r2SCAN gives the Y3CuO6(110) surface (P-1) (O termination above O and Y, from the bulk band edges) a VBM depth below vacuum of 5.98 eV.

r2SCAN gives the Zn4Ta2O9(10-11) surface (P-3c1) (O (out of 3 O) termination above Zn (out of Zn2Ta), O, 2 O, ZnTa (out of Zn2Ta), 2 O (out of 3 O) and Zn2Ta, from the bulk band edges) a VBM depth below vacuum of 7.06 eV.

r2SCAN+rVV10 gives the luzonite-type In3GaAs4(100) surface (P-43m) (half a layer of In termination above 2 As, from the bulk band edges) a VBM depth below vacuum of 4.69 eV.

r2SCAN predicts that the mullite-type Bi2Ga2Al2O9(100) surface (Bi termination above Ga, from the bulk band edges) has a VBM depth below vacuum of 5.04 eV.

HSE06 predicts that the La5Gd3O12(01-1) surface (P1) (LaO2 termination above LaGdO2 and O, from the bulk band edges) has a VBM depth below vacuum of 5.19 eV.

r2SCAN predicts that the double perovskite Sr2InOsO6(010) surface (O termination above O, from the bulk band edges) has a VBM depth below vacuum of 5.04 eV.

HSE06 gives the Mg3Hf2ZrN6(131) surface (C2/m) (Mg3Hf2ZrN6 termination above Mg3Hf2ZrN6, from the bulk band edges) a VBM depth below vacuum of 4.71 eV.

HSE06 predicts that the (101) surface of LaCuMgS3 (P21/m) (ending in S over Mg, from the bulk band edges) has a VBM depth below vacuum of 5.79 eV.

r2SCAN+U predicts that the (0001) surface of Sr3MnSi2O8 (P-3m1) (ending in O over half a plane of Sr and Si, from the bulk band edges) has a VBM depth below vacuum of 5.26 eV.

HSE06 gives the La2CrN4(101) surface (Pnma) (2 N termination above La, from the bulk band edges) a VBM depth below vacuum of 4.39 eV.

r2SCAN+rVV10 predicts that the beta-SnS(111) surface (SnS termination above SnS, from the bulk band edges) has a VBM depth below vacuum of 4.47 eV. Experiment gives SnS (Pnma) an ionisation energy of 4.71 eV (single crystal, 300 K, XPS).

r2SCAN+U predicts that the 2H delafossite CuCrO2(10-10) surface (CuO2 termination above 2 Cr, from the bulk band edges) has a VBM depth below vacuum of 5.21 eV.

r2SCAN predicts that the Hf3N4(001) surface (C2/m) (N termination above Hf, from the bulk band edges) has a VBM depth below vacuum of 5.35 eV.

HSE06 gives the (010) surface of MgIn2F4 (C2/c) (ending in 2 In over 2 F and MgF2, from the bulk band edges) a VBM depth below vacuum of 4.45 eV.

HSE06 gives the wurtz-stannite AgCd2GaSe4(100) surface (Pmn21) (AgGaSe2 termination above Se, from the bulk band edges) a VBM depth below vacuum of 6.12 eV.

r2SCAN predicts that the (010) surface of P2Se2O9 (Cc) (ending in O (out of SeO2) over SeO (out of SeO2) and PO, from the bulk band edges) has a VBM depth below vacuum of 8.72 eV.